DFT results

a-In–Ga–Zn–O with cation ratio In:Ga:Zn = 2:1:3, O atom (bonded to 3 In and 1 Zn; 3.31 Å from the defect) at an O vacancy holding one H (charge -1; as H on metal; the missing O was bonded to 1 In and 2 Zn; nearest metals Zn at 1.2 Å, In at 1.8 Å, Zn at 2.0 Å, Zn at 3.2 Å and Zn at 3.3 Å) by DFT (r2SCAN) (remark: such values missed their lab check; a learned potential made the glass; it may ionize in a larger cell; metals trap two of the electrons, and in HSE06 such forms are almost never as stable as charge +1) => quadrupole coupling C_Q of ¹⁷O -3.63 MHz, field-gradient asymmetry η 0.28
reaction Ir(MeCp)(chd)* + H* → Ir(chd)* + MeCpH* on Ir(100), MeCpH: 1-methylcyclopentadiene, chd: 1,3-cyclohexadiene by RPBE//rev-vdW-DF2 (remark: this method puts whole depositions too far uphill; an adsorbate's ring lies on the surface, and has nearly left its metal) => reaction energy (each species adsorbed separately) -0.78 eV
amorphous indium-zinc oxide (2:1 In:Zn), In atom (neighbours O at 2.05, 2.09, 2.10, 2.14 and 2.40 Å; nearest metal Zn at 2.95 Å; 3.5 Å from the defect) at interstitial H (charge +1; as a hydroxyl; nearest metals Zn at 2.4 Å, In at 2.6 Å, In at 2.8 Å, In at 2.8 Å and In at 3.4 Å) by r2SCAN ΔSCF (remark: not checked against measurements; a learned potential made the glass; includes a lasting rearrangement of the glass; without the cell's charged background, about 0.2 eV higher per unit of positive charge) => core-level In 3d binding-energy shift (relative to its element's mean in the defect-free film) 0.16 eV
single Sc-for-Al substitution 4.3 Å under the mixed Al–Rh termination of RhAl(110) by rev-vdW-DF2 (remark: this method missed its lab check on pure metals) => substitution energy (Sc taken from solid Sc, Al returned to solid Al) 0.09 eV
hydroxylated α-cristobalite SiO2(101) (single silanols, 4.9 OH/nm²), C atom (in C4H12N2P; bonded to 3 H and N; one of 4 alike) of the adsorbed product of the step O-H* + P(NMe2)3 → O-P(NMe2)2* + HNMe2, coverage = 0.61/nm2 by r2SCAN ΔSCF on r2SCAN+rVV10 geometries (remark: not checked against measurements; the product may have lower forms) => core-level C 1s binding-energy shift (relative to C bonded to 3 H and N in gaseous P(NMe2)3) 0.54 eV, initial-state part of the C 1s shift (relative to C bonded to 3 H and N in gaseous P(NMe2)3) 0.98 eV, final-state (screening) part of the C 1s shift (relative to C bonded to 3 H and N in gaseous P(NMe2)3) -0.44 eV
bare Ni(111), ordered monolayer of the phosphonic acid C18H39O3P (R-PO(OH)2 → RPO3H* + ½ H2, R = octadecyl), 4.81 molecules per nm², 1 per cell by optB88-vdW on rev-vdW-DF2 geometries (remark: this kind of calculation missed its lab check; such changes were mostly too negative; noisy by about 0.05 eV) => change in work function on coating -1.35 eV
aqueous conversion of [Sr(C3H3O4)(H2O)6]⁺ (dodecahedral, singlet, ligand bound by 2 carboxyl O, protonated at carboxyl O) to [Sr(C3H3O4)(H2O)7]⁺ (square antiprismatic, singlet, ligand bound by 1 carboxyl O, protonated at carboxyl O), balanced by liquid water; ligand, in any protonation state: malonate by r2SCAN-D4/SMD//B3LYP-D4 with no outer waters (remark: not checked against measurements) => standard Gibbs energy change at 25 °C 1.0 kJ/mol
exchange reaction SiF4(g) + SiH2Cl2(g) → SiHF3(g) + SiHCl2F(g) by transition-state theory with Eckart tunneling on PBE0-D3(BJ)//ωB97X-D3(BJ) (remark: not checked against measurements) => log10 of the rate constant in cm³ molecule⁻¹ s⁻¹ (100 °C, high-pressure limit) -37.2, log10 of the rate constant in cm³ molecule⁻¹ s⁻¹ (200 °C, high-pressure limit) -32.3, log10 of the rate constant in cm³ molecule⁻¹ s⁻¹ (300 °C, high-pressure limit) -29.0, log10 of the rate constant in cm³ molecule⁻¹ s⁻¹ (400 °C, high-pressure limit) -26.8
trivalent Si center back-bonded to two Si atoms and one O atom near the Si(001)/Al2O3 interface, 0.6 Å into the Si from interface 2, the lower (001) face of Si against Al2O3, total charge 0, reaction: Si• + HF → Si-F + H by r2SCAN + harmonic transition-state theory (remark: one path at one site in one model; the released atom ends up bonded, not free; an end point may not be fully relaxed; more than one step, with one saddle converged; only H's modes are counted; no tunnelling; not checked against measurements) => kinetic isotope effect on the reverse rate, hydrogen over deuterium (at 125 °C) 2.5, kinetic isotope effect on the reverse rate, hydrogen over deuterium (at 400 °C) 1.8
polar orthorhombic (Pca21) HfO2 with N on 3.12% of the anion sites and F on 3.12% of the anion sites, stress-free, Hf32O60N2F2 cell, uniform polarization reversal with the polar and spacer layers swapping roles by HSE06 on r2SCAN+rVV10 geometries (remark: another path to the same state is lower) => calculated band gap (at the transition state) 5.96 eV
the gas-phase protolysis Pt(MeCp)(CH3)I2 + HI → Pt(MeCp)I3 + CH4 by transition-state theory with Eckart tunneling on ωB97M-V//ωB97X-D3(BJ) (remark: this method missed its lab check on rates) => log10 of the rate constant in cm³ molecule⁻¹ s⁻¹ (100 °C, high-pressure limit) -33.4, log10 of the rate constant in cm³ molecule⁻¹ s⁻¹ (200 °C, high-pressure limit) -29.3, log10 of the rate constant in cm³ molecule⁻¹ s⁻¹ (300 °C, high-pressure limit) -26.6, log10 of the rate constant in cm³ molecule⁻¹ s⁻¹ (400 °C, high-pressure limit) -24.7
β-Si3N4(0001) with NH2 at 6.0 × 10¹⁴ cm⁻² and NH at 6.0 × 10¹⁴ cm⁻², reaction N-Ti(NH2)2(NMe2)* + NH3 → N-Ti(NH2)3* + HNMe2 (co-reactant's ligand exchange; following N-H* + Ti(NMe2)4 → N-Ti(NMe2)3* + HNMe2 and then N-Ti(NMe2)3* + NH3 → N-Ti(NH2)(NMe2)2* + HNMe2 and then N-Ti(NH2)(NMe2)2* + NH3 → N-Ti(NH2)2(NMe2)* + HNMe2; the grafted Ti is bonded to one NH of the surface), 1.50 nm² supercell by transition-state theory on HSE06-D3(BJ)//r2SCAN+rVV10 (remark: r2SCAN+rVV10 missed its lab check on barriers) => log10 of the rate of crossing the barrier in s⁻¹ (from the gas at 1 Torr, per free site, 100 °C) -4.5, log10 of the rate of crossing the barrier in s⁻¹ (from the gas at 1 Torr, per free site, 200 °C) -3.1, log10 of the rate of crossing the barrier in s⁻¹ (from the gas at 1 Torr, per free site, 300 °C) -2.1, log10 of the rate of crossing the barrier in s⁻¹ (from the gas at 1 Torr, per free site, 400 °C) -1.5, log10 of the rate constant of crossing the barrier in s⁻¹ (from the adsorbed state, 100 °C) 1.4, log10 of the rate constant of crossing the barrier in s⁻¹ (from the adsorbed state, 200 °C) 3.8
diamond cubic Si (Fd-3m), complex formed by substitutional Pt and substitutional Te (PtSi–TeSi), charge +1, spin 1/2, about Cs symmetry, nucleus: Si with 4 Si at 2.34 to 2.36 Å, 5.92 Å from the atom with the most spin by PBEsol on HSE06 geometries => net spin on the atom (in its Voronoi cell) 0.014 electrons
the gas-phase protolysis Al(CH3)I2 + HI → AlI3 + CH4 by transition-state theory with Eckart tunneling on r2SCAN-D4//ωB97X-D3(BJ) (remark: the same calculation in ωB97M-V missed its lab check on rates) => log10 of the rate constant in cm³ molecule⁻¹ s⁻¹ (100 °C, high-pressure limit) -15.2, log10 of the rate constant in cm³ molecule⁻¹ s⁻¹ (200 °C, high-pressure limit) -14.9, log10 of the rate constant in cm³ molecule⁻¹ s⁻¹ (300 °C, high-pressure limit) -14.8, log10 of the rate constant in cm³ molecule⁻¹ s⁻¹ (400 °C, high-pressure limit) -14.6
TaN (P-62m), Br interstitial (Br(i)), lowest-energy site, Br kicks out N and occupies its site, Br coordinated by 5 Ta and 4 N, host N displaced off-lattice by DFT (r2SCAN) => shortest Br-Ta distance 2.28 Å, shortest Br-N distance 2.55 Å, distance of Br from the nearest ideal N site (a vacated one) 0.29 Å
gas-phase RhCl(CO)2···GeH4 adduct formed prior to ligand exchange to RhH(CO)2 and GeH3Cl, singlet spin state by r2SCAN-D4//ωB97X-D3(BJ) (remark: not checked against measurements) => enthalpy at 298 K relative to the separated reactants -70.0 kJ/mol
hafnon (HfSiO4), substitutional Ni impurity at the Hf site (NiHf), charge -1, spin 3/2, about Cs symmetry, nucleus: O with 1 Si at 1.63 Å, 1 Ni at 2.10 Å and 1 Hf at 2.21 Å, 2.1 Å from the atom with the most spin, mean of 2 alike by DD-PBE0 on HSE06 geometries => isotropic ¹⁷O hyperfine coupling a -27.9 MHz, axial ¹⁷O hyperfine coupling b (A∥ = a + 2b) -5.30 MHz, net spin on the atom (in its Voronoi cell) 0.086 electrons
Pb2ZrTiO6 (R3m), substitutional Ag impurity at the Zr site (AgZr) by DD-RSH-CAM => distance from the Ag atom to its nearest neighbour, O (charge -2) 2.09 Å, displacement of the Ag atom from the lattice site (charge -2) 0.12 Å, distance from the Ag atom to its nearest neighbour, O (charge -3) 2.15 Å, displacement of the Ag atom from the lattice site (charge -3) 0.36 Å
wurtzite BeO (P63mc), F on O's site next to interstitial H, charge -2, atom: O with 3 Be at 1.57 to 1.58 Å, 3.7 Å from the defect by r2SCAN ΔSCF (remark: such values missed their lab check) => core-level O 1s binding-energy shift (relative to the perfect crystal) -2.09 eV, initial-state part of the O 1s shift (relative to the perfect crystal) -2.04 eV, final-state (screening) part of the O 1s shift (relative to the perfect crystal) -0.05 eV
GaAs (F-43m), Ga on As's site at the As core of the perfect 60° dislocation, Burgers vector 1/2⟨110⟩, line along ⟨110⟩, glide plane (111), core structure: glide set, with a 5/7 ring and a single period, one defect per 16.0 Å of line by DFT (r2SCAN) (remark: this method missed its lab check in Si) => binding energy to the dislocation (positive if they attract, Fermi level 0.16 eV above the valence band) 2.56 eV, binding energy to the dislocation (positive if they attract, Fermi level 0.72 eV above the valence band) 1.52 eV
HfF4(-111), reaction Hf(NMe2)2* + 2 F* → Hf vacancy + HfF2(NMe2)2(g) at a top Hf atom (originally bonded to 6 F), 1.78 nm² surface cell by rev-vdW-DF2//r2SCAN+rVV10 (remark: not checked against measurements; a state may be metastable) => desorption energy of the etch product 2.87 eV
the reaction Cu(acac)2(g) → Cu(s) + 15/8 CH3CCH(g) + 2 CH2CO(g) + 3/8 CO2(g) + 5/4 H2O(g), acac: acetylacetonate by r2SCAN+rVV10//rev-vdW-DF2 (remark: this method missed its lab check, putting depositions too far uphill) => electronic reaction energy 6.33 eV, reaction free energy with each gas at 1 bar (200 °C) 2.32 eV, reaction free energy with each gas at 1 bar (300 °C) 1.58 eV, reaction free energy with each gas at 1 bar (400 °C) 0.84 eV
hydroxyl-terminated α-Al2O3(0001) (15.3 μ-OH/nm²), band of the C-H stretch of CH bonded to two C and Ru (the lower in wavenumber of 2 such; 3 modes per cell) at the reacting site after the step Ru(chd)(CO)3 → Ru(chd)(CO)2* + CO (chd = 1,3-cyclohexadiene), cell area 1.4 nm² by rev-vdW-DF2 (remark: the product may have lower forms) => mean length of the stretching bonds 1.097 Å
wurtzite ZnO, complex formed by a substitutional Ag impurity at the Zn site and a substitutional Mg impurity at the Zn site (AgZn–MgZn), charge 0, spin 1/2, about C1 symmetry, nucleus: O with 3 Zn at 1.94 Å and 1 Ag at 2.29 Å, 2.29 Å from the atom with the most spin by DD-PBE0 on HSE06 geometries => isotropic ¹⁷O hyperfine coupling a -10.8 MHz, axial ¹⁷O hyperfine coupling b (A∥ = a + 2b) -10.3 MHz, quadrupole coupling eQVzz/h of ¹⁷O 1.06 MHz, net spin on the atom (in its Voronoi cell) 0.058 electrons